{"compound": "Zn₃Ni₈Zr", "space_group": "P3m1, #156", "system": "Cd_Zn center (next to 12 Ni, 1 Zn and 3 Zr), on 1 of 9 sublattice sites", "method": "r²SCAN", "density of states within about 0.4 eV of the Fermi energy [states/eV per atom]": 0.957}
{"compound": "Ga3AlP2Sb2", "space_group": "P3m1", "method": "HSEsol", "density of states within about 0.4 eV of the Fermi energy [states/eV per atom]": 0.031}
{"compound": "LaPd4P2", "space_group": "P42/mnm", "system": "Te substituting for P, 1 in 8", "method": "HSEsol", "density of states within about 0.4 eV of the Fermi energy [states/eV per atom]": 0.425}
{"compound": "Zn₂AgMg", "space_group": "I4̄m2, #119", "method": "HSE06", "density of states within about 0.4 eV of the Fermi energy [states/eV per atom]": 0.208}
{"compound": "Al₂Cu₃Ag₂", "space_group": "P3m1, #156", "system": "Pd_Ag center (next to 9 Ag and 3 Al), with 25% palladium", "method": "GGA-PBEsol", "density of states within about 0.4 eV of the Fermi energy [states/eV per atom]": 0.278}
{"compound": "BaAuAl6", "space_group": "P4/mmm", "method": "r²SCAN", "density of states within about 0.4 eV of the Fermi energy [states/eV per atom]": 0.239}
{"compound": "D03 Fe₃Ge", "system": "Ca_Fe center (next to 4 Fe and 4 Ge), on 1 of 24 sublattice sites", "method": "r2SCAN+rVV10", "density of states within about 0.4 eV of the Fermi energy [states/eV per atom]": 0.619, "spin polarisation of the electronic states near the Fermi level [%]": -49.55, "total spin magnetic moment of the cell [Bohr magnetons]": 56.47, "highest spin moment of any atom [Bohr magnetons]": 2.796}
{"compound": "Cu3Au-type Pt₃Cr", "system": "Au_Cr center, with 25% gold", "method": "LDA", "density of states within about 0.4 eV of the Fermi energy [states/eV per atom]": 1.157, "spin polarisation of the electronic states near the Fermi level [%]": 46.06, "total spin magnetic moment of the cell [Bohr magnetons]": 7.273, "highest spin moment of any atom [Bohr magnetons]": 2.845}
{"compound": "Ru₆Hf₂C", "space_group": "Fm3̄m, #225", "system": "N_C center, on 1 of 4 sublattice sites", "method": "r2SCAN+SOC", "density of states within about 0.4 eV of the Fermi energy [states/eV per atom]": 0.894}
{"compound": "Rh₂Mn₃Se₈", "space_group": "C2/m, #12", "method": "GGA-PBEsol", "remark": "not the ground state", "density of states within about 0.4 eV of the Fermi energy [states/eV per atom]": 0.482, "spin polarisation of the electronic states near the Fermi level [%]": -12.93, "highest spin moment of any atom [Bohr magnetons]": 4.111}
{"compound": "HfNb6AlC4", "space_group": "P-6m2", "method": "r2SCAN+rVV10", "density of states within about 0.4 eV of the Fermi energy [states/eV per atom]": 0.428}
{"compound": "nickel antimonide sulfide (NiSbS)", "space_group": "P2₁3, #198", "method": "r²SCAN", "density of states within about 0.4 eV of the Fermi energy [states/eV per atom]": 0.452}
{"compound": "Ga₄Ni₃Sr₃", "space_group": "R3m, #160", "system": "Oᵢ⁰ center, 30 atoms/cell", "method": "optB88-vdW", "remark": "doubtful: the average over energy may be far from the value at the Fermi level itself, and can even change the other way", "density of states within about 0.4 eV of the Fermi energy [states/eV per atom]": 0.502}
{"compound": "δ-Al₃Pd₂", "method": "r²SCAN", "density of states within about 0.4 eV of the Fermi energy [states/eV per atom]": 0.227}
{"compound": "Zn₄Sc₃Si₂", "space_group": "P6̄2m, #189", "method": "HSE06", "density of states within about 0.4 eV of the Fermi energy [states/eV per atom]": 0.275, "GH [GPa]": 78.32, "VRH-averaged elastic modulus E [GPa]": 185.5, "elastic modulus C11 [GPa]": 189.5, "elastic modulus C12 [GPa]": 41.97, "elastic modulus C13 [GPa]": 59.45}
{"compound": "SmZn2Al2", "space_group": "I4/mmm", "system": "neutral Al-on-Sm antisite, 25-atom cell", "method": "HISS", "remark": "not the ground state", "density of states within about 0.4 eV of the Fermi energy [states/eV per atom]": 0.319, "spin polarisation of the electronic states near the Fermi level [%]": 6.80, "total spin magnetic moment of the cell [Bohr magnetons]": 24.08, "highest spin moment of any atom [Bohr magnetons]": 5.851}